Simulation summary

According to DFT-LDA, Cu2HgSnSe2Te2 [C2] (remark: doubtful: it includes the strain energy of another functional's geometry) has a formation enthalpy of -0.16 eV per atom.